First-principles data

Co3CuN (Pm-3m), neutral N vacancy, 35-atom cell by PBEsol => density of states within about 0.4 eV of the Fermi level 1.162 states/eV per atom, spin polarisation near the Fermi level -53.39 %, net spin moment of the cell 27.09 μB, largest spin moment on one atom 1.457 μB
Al2CrTa3C2 (P3m1), neutral V_Ta (site 2 of 3), supercell of 32 atoms by optB88-vdW => density of states within about 0.4 eV of the Fermi level 0.481 states/eV per atom
Pd4ScLa2Sb3 (P-4m2), Ag_Pd (site 2 of 3), with 12.5% silver by PBEsol => density of states within about 0.4 eV of the Fermi level 0.497 states/eV per atom
LaCuO3 (R-3c), Lu substituting for La, 1 in 8 by MS1 => density of states within about 0.4 eV of the Fermi level 0.244 states/eV per atom
ordered Mg2.5Zn0.5Ga2 (P4/mmm), neutral Zn_Ga (site 2 of 2), supercell of 40 atoms by PBEsol => density of states within about 0.4 eV of the Fermi level 0.360 states/eV per atom
WMo2VS8 (P3m1) by LDA => density of states within about 0.4 eV of the Fermi level 0.216 states/eV per atom, spin polarisation near the Fermi level -3.71 %, largest spin moment on one atom 0.338 μB
Mg2YPd5 (I4/mmm) by r2SCAN+D3(BJ) => density of states within about 0.4 eV of the Fermi level 0.314 states/eV per atom
In2CuCo (P4/mmm) by r²SCAN => density of states within about 0.4 eV of the Fermi level 0.382 states/eV per atom, largest spin moment on one atom 1.143 μB
BiY2O2 (I4/mmm) by HSE06 => density of states within about 0.4 eV of the Fermi level 0.109 states/eV per atom
Fe4MnSc (F-43m), Al_Fe, substitution level 1/16 by HSE12s (remark: doubtful: the run may have ended in a false, metastable or unconverged electronic or spin state) => density of states within about 0.4 eV of the Fermi level 0.527 states/eV per atom, spin polarisation near the Fermi level -36.37 %, net spin moment of the cell 61.71 μB, largest spin moment on one atom 4.529 μB
GaZnPdSr (R3m), Hf_Sr, substitution level 1/8 by rMS-RPBEl => density of states within about 0.4 eV of the Fermi level 0.467 states/eV per atom
Ru2CaBGe2 (P4/mmm), neutral V_B, supercell of 24 atoms by PBEsol => density of states within about 0.4 eV of the Fermi level 0.354 states/eV per atom